Calculated properties

crystal  space group  theory  result
Cd2Hg3S2Se3  Cm  r2SCAN meta-GGA  mean distance from Cd to its 4 nearest neighbours 2.619 Å; mean distance from Hg to its 4 nearest neighbours 2.635 Å
Rb2Li2ZnCdSe4  C222, orthorhombic  DFT (PBEsol)  mean distance from Cd to its 4 nearest neighbours 2.665 Å
Ag6Cd2HgSn3S6Se6  P1  HSE06 hybrid DFT  mean distance from Cd to its 4 nearest neighbours 2.622 Å
Be2ZnCdSTe3  C2, monoclinic  HSE06 hybrid DFT  mean distance from Cd to its 4 nearest neighbours 2.711 Å; mean distance from Zn to its 4 nearest neighbours 2.569 Å
ZnCd5Be2S4Te4  Cm, monoclinic  HSE06 hybrid DFT  mean distance from Cd to its 4 nearest neighbours 2.649 Å; mean distance from Zn to its 4 nearest neighbours 2.562 Å
Mg4CdHg5S2Se8  Pm, monoclinic  r2SCAN meta-GGA  mean distance from Cd to its 4 nearest neighbours 2.639 Å; mean distance from Hg to its 4 nearest neighbours 2.653 Å
Cu4ZnCdGe2Se8  Amm2, orthorhombic  r2SCAN meta-GGA  mean distance from Cd to its 4 nearest neighbours 2.641 Å
ZnCd2In3P3Se3  Cm, monoclinic  DFT (PBEsol)  mean distance from Cd to its 4 nearest neighbours 2.616 Å; mean distance from Zn to its 4 nearest neighbours 2.442 Å
Cu4CaCdSi2Te8  Amm2, orthorhombic  HSE06 hybrid DFT  mean distance from Cd to its 4 nearest neighbours 2.894 Å
Hg3CdTe4  Pc, monoclinic  r2SCAN meta-GGA  mean distance from Cd to its 4 nearest neighbours 2.843 Å
Zn5Cd3S2Se4Te2  Cm, monoclinic  HSE06 hybrid DFT  mean distance from Cd to its 4 nearest neighbours 2.650 Å; mean distance from Zn to its 4 nearest neighbours 2.514 Å
Gd3Pd3CdSn2  Amm2, orthorhombic  DFT (PBEsol)  mean distance from Cd to its 4 nearest neighbours 2.846 Å
Zn2CdIn3P3Se3  Cm  DFT (PBEsol)  mean distance from Cd to its 4 nearest neighbours 2.625 Å; mean distance from Zn to its 4 nearest neighbours 2.449 Å
Zn2CdO3  Cmc21, orthorhombic  r2SCAN meta-GGA  mean distance from Cd to its 4 nearest neighbours 2.208 Å
Mg4Mn3CdS4Te4  Cm, monoclinic  HSE06 hybrid DFT  mean distance from Cd to its 4 nearest neighbours 2.706 Å; mean distance from Mn to its 4 nearest neighbours 2.632 Å
Zn3Cd5Hg2Se2Te8  Pm  DFT (PBEsol)  mean distance from Cd to its 4 nearest neighbours 2.755 Å; mean distance from Zn to its 4 nearest neighbours 2.625 Å
Mg2MnCdS2Te2  Cm, monoclinic  HSE06 hybrid DFT  mean distance from Cd to its 4 nearest neighbours 2.710 Å; mean distance from Mn to its 4 nearest neighbours 2.632 Å
La6Ru6Zn2Cd  Immm, orthorhombic  r2SCAN meta-GGA  mean distance from Cd to its 4 nearest neighbours 2.827 Å
Hg2ZnCd3S2Se4  P1, triclinic  HSE06 hybrid DFT  mean distance from Cd to its 4 nearest neighbours 2.613 Å
SrMgCdSbBi  Cm, monoclinic  r2SCAN meta-GGA  mean distance from Cd to its 4 nearest neighbours 2.932 Å